Computed values

compound  space group  system  functional  remark  result
C6CrSi4Zr  Pmm2, no. 25  -  mTASK  -  theoretical band gap 0.0 eV
CH6BF4N3  R3m, no. 160  pressure: 1 GPa  rVV10  doubtful  electron effective mass 2.29 m_e